{"formula": "orthorhombic Au1 Ga1 Pd4", "sg": "No. 65", "xc": "r2SCAN", "gold electric field gradient (V_zz) [×10²¹ V/m²]": -8.47, "asymmetry parameter of the electric field gradient at Au": 0.07, "unsigned quadrupole coupling constant (QCC) of Au [MHz]": 112, "frequency of the uppermost Au NQR line [MHz]": 56.0}
{"formula": "orthorhombic Ca5 F2 N4 Ta1", "sg": "No. 38", "xc": "r2SCAN", "effective mass of electrons along the crystallographic c axis [m_0]": 0.89, "effective electron mass in the a direction [m_0]": 1.2, "electron m* (∥ b) [m_0]": 1.3}
{"formula": "antiperovskite Sc3PbB", "xc": "HSE06+SOC", "undoped Seebeck coefficient at 300 K in the density-of-states scattering model [μV/K]": -32, "undoped Seebeck coefficient at 600 K in the density-of-states scattering model [μV/K]": -17, "undoped Seebeck coefficient at 900 K in the density-of-states scattering model [μV/K]": 2}
{"formula": "rhombohedral Fe8 Sc3 Zr1", "sg": "No. 160", "xc": "r2SCAN+SOC", "E_MAE [meV per magnetic atom]": 0.0016}
{"formula": "Sb4S3", "sg": "R-3m", "case": "holes", "xc": "HSE06+SOC", "Seebeck coefficient at 900 K and a carrier concentration of 1e+21 cm⁻³ [μV/K]": -8}
{"formula": "tetragonal Ga1 Ni1 V2", "sg": "No. 123", "xc": "r2SCAN+SOC", "magnetic anisotropy energy density [MJ/m³]": 0.17, "E_MAE [meV per magnetic atom]": 0.027}
{"formula": "orthorhombic Cs1 Ir1 O6 W1", "sg": "No. 74", "xc": "r2SCAN", "unsigned quadrupole coupling constant (QCC) of Ir [MHz]": 631, "frequency of the uppermost Ir NQR line [MHz]": 327}
{"formula": "orthorhombic Co1 Ir1 Rh1", "sg": "No. 44", "xc": "r2SCAN", "iridium electric field gradient (V_zz) [×10²¹ V/m²]": -4.34, "asymmetry parameter of the electric field gradient at Ir": 0.81, "unsigned quadrupole coupling constant (QCC) of Ir [MHz]": 85.6, "frequency of the uppermost Ir NQR line [MHz]": 47.2}
{"formula": "orthorhombic Ba3 In3 Pt2", "sg": "No. 63", "xc": "r2SCAN", "platinum electric field gradient (V_zz) [×10²¹ V/m²]": -18.9, "asymmetry parameter of the electric field gradient at Pt": 0.62}
{"formula": "MoOF3", "sg": "Cm", "xc": "r2SCAN+U+rVV10", "rms displacement of Mo along the a axis at 298 K [Å]": 0.061, "root-mean-square displacement of molybdenum atoms along b at 298 K [Å]": 0.089, "r.m.s. amplitude of thermal vibration of Mo along the c-axis at T = 298 K [Å]": 0.062, "rms displacement of O along the a axis at 298 K [Å]": 0.086, "root-mean-square displacement of oxygen atoms along b at 298 K [Å]": 0.113, "r.m.s. amplitude of thermal vibration of O along the c-axis at T = 298 K [Å]": 0.081}
{"formula": "tetragonal Be1 Cd1 P4 Sn2", "sg": "No. 82", "case": "neutral V_Cd, Cd-rich", "xc": "r2SCAN", "remark": "ends as Be on Cd's site beside a vacancy of Be", "ΔM_tot [Bohr magnetons]": 0.0}
{"formula": "BiI3 on PbI2", "xc": "HSE06 with a spin-orbit shift", "calculated band gap of PbI2 [eV]": 2.450, "calculated band gap of BiI3 [eV]": 2.035}
{"formula": "trigonal Al1 Si1 Te3", "sg": "No. 162", "xc": "r2SCAN+SOC", "remark": "The undoped crystal's own electrons and holes change the coefficient by 10 μV/K or more up to 10¹⁸ per cm³ at 900 K, and the second set's often at heavier doping and lower temperature too. Those values hang on the gap, and on giving electrons and holes the same relaxation time. r2SCAN usually makes a gap too narrow. HSE06 gives these bands a gap of 1.47 eV", "undoped Seebeck coefficient at 600 K in the density-of-states scattering model [μV/K]": -5}
{"formula": "monoclinic Ba3 C4 Ir1", "sg": "No. 12", "case": "193Ir Mössbauer spectroscopy", "xc": "r2SCAN", "Mössbauer quadrupole splitting of iridium [mm/s]": -12.00, "iridium electric field gradient (V_zz) [×10²¹ V/m²]": -77.7, "asymmetry parameter of the electric field gradient at Ir": 0.09}
{"formula": "triclinic Al1 O4 V1", "sg": "No. 2", "case": "Cr_V, site 2i at 0.48 0.2 0.38", "xc": "r2SCAN with HSE06 band edges", "(0/+) defect level above the top of the valence band [eV]": 2.53, "(0/+) defect level below the bottom of the conduction band [eV]": 2.19, "(-/0) defect level above the top of the valence band [eV]": 3.55, "(-/0) defect level below the bottom of the conduction band [eV]": 1.17}
{"formula": "AlGaAs2/a-Al0.8B0.2O1.5 interface", "xc": "r2SCAN", "remark": "a learned potential made the glass; this method failed its lab check", "ρ (insulator) [g/cc]": 2.588, "optical dielectric constant of the insulator": 2.469}
{"formula": "tetragonal Au2 Ca5 N4", "sg": "No. 130", "case": "197Au Mössbauer spectroscopy", "xc": "r2SCAN", "Mössbauer quadrupole splitting of gold [mm/s]": -7.29, "gold electric field gradient (V_zz) [×10²¹ V/m²]": -68.7, "asymmetry parameter of the electric field gradient at Au": 0.05}
{"formula": "CdBeSe2", "sg": "Cm", "xc": "r2SCAN", "1D u_rms(Cd) at 298 K [Å]": 0.122, "1D u_rms(Be) at 298 K [Å]": 0.108, "1D u_rms(Se) at 298 K [Å]": 0.098}
{"formula": "monoclinic Fe2 Ir1 Pd2 Pt2", "sg": "No. 12", "xc": "r2SCAN", "iridium electric field gradient (V_zz) [×10²¹ V/m²]": -2.76, "asymmetry parameter of the electric field gradient at Ir": 0.65, "unsigned quadrupole coupling constant (QCC) of Ir [MHz]": 54.4, "frequency of the uppermost Ir NQR line [MHz]": 29.0}
{"formula": "hexagonal Hf(10-11)/trigonal GeO2(10-10) junction", "xc": "r2SCAN+rVV10", "remark": "this method failed a lab check: work of separation", "ideal work of separation [J/m2]": 4.09}
{"formula": "columbite-type ZnV2O6", "case": "antisite vanadium on the zinc sublattice", "xc": "DD-RSH-CAM", "(+/2+) defect level above the top of the valence band [eV]": 2.20, "(+/2+) defect level below the bottom of the conduction band [eV]": 2.00, "(3-/+) defect level above the top of the valence band [eV]": 2.60, "(3-/+) defect level below the bottom of the conduction band [eV]": 1.60}
{"formula": "Rb3Na2ScF9", "sg": "P-3m1", "xc": "HSE06", "calculated bandgap energy [eV]": 0.26}
{"formula": "trigonal F9 Ni1 Pd2", "sg": "No. 150", "xc": "r2SCAN+U shifted to the HSE06 gap", "linear absorption coefficient (direct transitions, 589 nm) [per μm]": 20}
{"formula": "CaFe2O4-type BaLa2O4", "case": "Ba_i, in the growth that favours it most", "xc": "r2SCAN with HSE06 band edges", "ΔH_f (E_F = E_VBM + E_g/2) [eV]": 1.83}
{"formula": "Ru4Rh3Pt2", "sg": "C2/m", "xc": "r2SCAN", "platinum electric field gradient (V_zz) [×10²¹ V/m²]": 0.68, "asymmetry parameter of the electric field gradient at Pt": 0.02}
{"formula": "hexagonal Os3 W1", "sg": "No. 194", "case": "189Os Mössbauer spectroscopy", "xc": "r2SCAN", "electric quadrupole interaction parameter eQV_zz for osmium [mm/s]": -5.95, "osmium electric field gradient (V_zz) [×10²¹ V/m²]": -8.36, "asymmetry parameter of the electric field gradient at Os": 0.34}
{"formula": "SrCaN2", "sg": "C2/m", "case": "at 300 K", "xc": "r2SCAN", "median heat-carrier speed in the most thermally conductive direction [km s⁻¹]": 2.1, "median relaxation time of heat-carrying phonons along the highest-κ direction [ps]": 6.2}
{"formula": "cubic C1 Rh3 Yb1", "sg": "No. 221", "xc": "r2SCAN", "ytterbium 5d occupation number per atom": 2.0, "band center ε_5d − E_F of occupied Yb states [eV]": -3.11, "ytterbium 4f occupation number per atom": 13.3, "band center ε_4f − E_F of occupied Yb states [eV]": -1.27, "rhodium 4d occupation number per atom": 8.1, "band center ε_4d − E_F of occupied Rh states [eV]": -2.67}
{"formula": "tetragonal Cr1 Ti1 W1", "sg": "No. 107", "xc": "r2SCAN", "Curie temp. [K]": 45, "mean-field transition temperature T_MF [K]": 55, "Weiss temperature θ_W [K]": 55, "magnon bandwidth W [meV]": 239}
{"formula": "double perovskite Sr2AlTaO6", "sg": "No. 225", "case": "at 600 K", "xc": "r2SCAN", "median mean free path of heat carriers [nm]": 2.1, "median group velocity v_g of the heat carriers [km s⁻¹]": 3.6, "median lifetime of the phonons responsible for heat conduction [ps]": 0.54}
{"formula": "rhombohedral Bi2 Se4 Sn1", "sg": "No. 166", "xc": "r2SCAN+SOC", "remark": "The undoped crystal's own electrons and holes change the coefficient by 10 μV/K or more up to 10¹⁹ per cm³ at 300 K, up to 10²⁰ at 600 K and up to 10²⁰ at 900 K, and the second set's often at heavier doping and lower temperature too. Those values hang on the gap, and on giving electrons and holes the same relaxation time. r2SCAN usually makes a gap too narrow. HSE06 gives these bands a gap of 0.20 eV", "intrinsic Seebeck coefficient along the a axis at 600 K [μV/K]": -9, "intrinsic Seebeck coefficient along the a axis at 900 K [μV/K]": 0}
{"formula": "orthorhombic Cu1 K1 S1", "sg": "No. 62", "xc": "r2SCAN+SOC", "undoped Seebeck coefficient at 900 K in the density-of-states scattering model [μV/K]": -936}